DFT results

Si(100)-(2×1), with one OH and one H on each dimer, and every OH on the same side of the row versus methylated amorphous SiO2 (a model of SiOCH), with 2.8 Si-CH3 and 1.4 OH per nm², initial uptake of bis(ethylcyclopentadienyl)ruthenium after the inhibitor (dimethylamino)trimethylsilane (100 Pa; a layer with a one-molecule gap in each cell wherever it stays, which leaves SiOCH with none), precursor at 10 Pa by transition-state theory on rev-vdW-DF2//r2SCAN+rVV10 (no better than guessing on published processes) (remark: this method missed its lab check on sticking probabilities; first steps on ideal surfaces, not a film's selectivity; one patch of a glass that a learned potential made; the slab may have a lower form; this approach missed its lab check on selectivity; uptake on SiOCH may be too high) → log10 of the uptake rate on hydroxylated Si over that on SiOCH (250 °C) -15.3, log10 of the uptake rate on hydroxylated Si over that on SiOCH (350 °C) -13.8